Simulation summary

With r2SCAN, we obtain for diffusion of the interstitial H along the Σ3 (112)[1-10] symmetric tilt grain boundary in L12 Al3Sc (remark: not checked against measurements) a migration energy barrier in the [11̄0] direction of 0.56 eV, a migration energy barrier in the [111̄] direction of 0.71 eV, a minimum migration barrier over directions, relative to the bulk value of 0.41 eV and a migration barrier in the easiest direction minus the bulk's, plus the segregation energy of -0.34 eV.

Calculations on nickel vacancy migration in dinickel silicide (Ni₂Si) (Pnma) (host-atom diffusion, axes chosen so that c > a > b) with r2SCAN (remark: not checked against measurements; activation energies built on it missed their lab check) yield an E_m in the (100) plane of 1.13 eV and an E_m (3D), upper bound of 1.40 eV.

Calculations on in-plane migration of the substitutional W plus Rh-site vacancy pair along the Σ3 (112)[11̄0] symmetric tilt boundary of RhAl with the CsCl structure with PBEsol (remark: not checked against measurements; a path might leave an antisite behind) yield a migration energy barrier in the [111̄] direction of 3.90 eV, a minimum migration barrier over directions, relative to the bulk value of -0.08 eV and a migration barrier in the easiest direction minus the bulk's, plus the segregation energy of -0.79 eV.

With RPBE on r2SCAN geometries, we obtain for germanium diffusion via vacancies in titanium monosilicide (TiSi) (Pnma) (substituting for Si, with an Si vacancy partner, cell setting b < c < a) (remark: not checked against measurements; activation energies built on it missed their lab check) a diffusion barrier along [100] of 2.92 eV, an E_m (3D), upper bound of 2.96 eV and an energy of the highest solute–vacancy exchange transition state above the lowest-energy solute–vacancy pair of 2.51 eV.

With r2SCAN, we obtain for beryllium diffusion via vacancies in trimolybdenum silicide (Mo₃Si) (Pm3̄n) (substitutional on the Mo site, paired with V_Mo) (remark: not checked against measurements; an upper bound; activation energies built on it missed their lab check) a migration barrier in all three dimensions of 1.52 eV and an energy of the highest solute–vacancy exchange transition state above the lowest-energy solute–vacancy pair of 0.42 eV.

Calculations on diffusion of the pair of substitutional As and a vacancy on Si sites in bulk C11b WSi2 with PBEsol (remark: not checked against measurements) yield a barrier to migration of 0.99 eV.

Calculations on Be migration by the vacancy mechanism in TiB2 (P6/mmm) (on Ti's site, paired with a vacancy of Ti) with PBEsol on r2SCAN geometries (remark: not checked against measurements; activation energies built on it missed their lab check) yield an E_m in the (001) plane of 4.89 eV, an E_m (3D), upper bound of 8.75 eV and an energy of the highest solute–vacancy exchange transition state above the lowest-energy solute–vacancy pair of 4.89 eV.

With RPBE, we obtain for diffusion of the pair of substitutional Sn and a vacancy on Si sites in bulk C11b MoSi2 (remark: not checked against measurements) a barrier to migration of 0.80 eV.

Calculations on zirconium diffusion via vacancies in Al₃Ru₂ (I4/mmm) (initial configuration Zr on Ru site plus V(Ru), ground-state pair has Zr shifted to the Al site) with PBEsol on r2SCAN geometries (remark: not checked against measurements; activation energies built on it missed their lab check) yield an E_m in the (001) plane of 3.02 eV, an E_m (3D), upper bound of 6.77 eV and an energy of the highest solute–vacancy exchange transition state above the lowest-energy solute–vacancy pair of 3.02 eV.

Calculations on Ta migration by the interstitial mechanism in Nb2N (P-31m) with RPBE on r2SCAN geometries (remark: not checked against measurements; a lower, disordered structure isn't counted; a lower path may be missing) yield an E_m in the (001) plane of 0.69 eV, a highest saddle-point energy along the Ta diffusion path relative to bulk Ta of 8.35 eV and an activation energy for migration as a true interstitial, with no stop on a host atom's site of 0.34 eV.

With r2SCAN, we obtain for diffusion of the Na_Be-Va_Be complex in wurtzite beryllia (P6₃mc) (path: the lowest for long-range travel within one plane, charge -3) (remark: the pair may not be bound; not checked against measurements) an activation barrier for hopping of 1.91 eV, a migration volume (positive if pressure raises the barrier) of 2.1 Å3, a strain derivative of the migration barrier for biaxial strain in the (001) plane (tensile positive) of -99 meV/%, a min. dE_m/dε over orientations (uniaxial stress ∥ [100], tensile ε > 0) of -85 meV/% and an upper limit over orientations of the slope of hopping barrier versus tensile strain, uniaxial loading along [100] of 2 meV/%.

With PBEsol on r2SCAN geometries, we obtain for iron diffusing interstitially in tantalum mononitride (TaN) (P6̄m2) (remark: not checked against measurements; a lower path may be missing) an E_m in the (001) plane of 4.04 eV, an E_m (3D), upper bound of 4.17 eV and a highest saddle-point energy along the Fe diffusion path relative to bulk Fe of 10.78 eV.

With RPBE on r2SCAN geometries, we obtain for tantalum diffusing interstitially in molybdenum monophosphide (MoP) (P6̄m2) (remark: not checked against measurements) an E_m in the (001) plane of 1.35 eV, an E_m (3D), upper bound of 1.73 eV, a highest saddle-point energy along the Ta diffusion path relative to bulk Ta of 7.94 eV, an energy of the true interstitial relative to the lowest-energy configuration, in which it occupies a host site of 0.59 eV and an activation energy for migration as a true interstitial, with no stop on a host atom's site of 0.76 eV.

Calculations on beryllium diffusion via vacancies in vanadium aluminium carbide (V₂AlC) (P6₃/mmc) (substitutional on the Al site, paired with V_Al) with r2SCAN (remark: not checked against measurements; activation energies built on it missed their lab check) yield an E_m in the (001) plane of 0.88 eV and an energy of the highest solute–vacancy exchange transition state above the lowest-energy solute–vacancy pair of 0.79 eV.

Calculations on In migration by the vacancy mechanism in RuTi (Pm-3m) (on Ti's site, paired with a vacancy of Ti) with optB86b-vdW on r2SCAN geometries (remark: not checked against measurements; an upper bound; activation energies built on it missed their lab check) yield a migration barrier in all three dimensions of 2.52 eV and an energy of the highest solute–vacancy exchange transition state above the lowest-energy solute–vacancy pair of 2.30 eV.

Calculations on diffusion of the Sc self-interstitial along the coincidence interface of Al3Sc(111) with N-terminated wurtzite AlN(000-1) (periodic interface cell with 4:13 surface cells, 13.9° between the lattices, AlN strain 3.2% × 3.2%) with RPBE (remark: the same calculation in r2SCAN missed its lab check; an idealized interface; the defect's lowest form includes an antisite, and might come apart; a path might leave an antisite behind; may depend on the cell's width) yield a migration energy barrier in the [101̄] direction of 2.54 eV, a migration energy barrier in the [1̄21̄] direction of 2.54 eV, a minimum migration barrier over directions, relative to the bulk value of 1.75 eV and a migration barrier in the easiest direction minus the bulk's, plus the segregation energy of -1.93 eV.